Simulation summary

At the r2SCAN meta-GGA level, Fe3CuNi2Ge2 (Fmmm) (remark: doubtful) shows a formation energy of -0.07 eV atom⁻¹.

At the DFT-LDA level, Cs2Pd2PtSe4 (Fmmm) (remark: doubtful: it includes the strain energy of another functional's geometry) shows a formation energy of -0.71 eV atom⁻¹.

At the TM level, BaCo2Sb2 (I4/mmm) shows a net magnetization of 0.36 μB/atom.

According to HSE06 hybrid DFT, ZnPtO3 (#161) has a volume per atom of 10.5 Å³/atom.

According to PET-MAD-S 1.6 (machine-learned potential), HfThBr8 (#119) has a min. optical phonon freq. at Γ (imag. as negative) of 21.29 cm-1.

At the LAK level, NbZn2Ga (P4/mmm) (-2.25% uniaxial strain along [100]) shows a D(E) averaged from about 0.2 eV below to about 0.2 eV above E_F of 0.191 states/eV per atom and a mean carrier speed at the Fermi energy of 8.181 10⁵ m/s.

According to HSE06+BSE, BaLa2HfO6 (#146) (remark: doubtful) has a lowest direct exciton binding energy of 0.606 eV and a n_BSE(589 nm) of 2.114.

According to GGA-PBEsol, Ba2CaB2O6 (#166) has a reciprocal of the direction-averaged inverse hole effective mass of 1.503 m₀.

According to GGA-PBEsol, Ba2HfTiRh2P4 (#21) (remark: without LO-TO splitting) has a maximum zone-center phonon frequency (no LO-TO splitting) of 370 cm-1.

At the r2SCAN meta-GGA level, MgScCu2 (#225) shows a min. optical phonon freq. at Γ (imag. as negative) of 98.02 cm-1.

At the GGA-PBEsol level, TiPd2 (#71) shows a transverse elastic wave velocity in the polycrystal of 2.271 km s⁻¹ and a θ_D^el of 310.6 K.

According to TPSSh, V2S5 (P21/m) (+0.5% biaxial strain in the (001) plane) has a calculated E_g of 0.33 eV.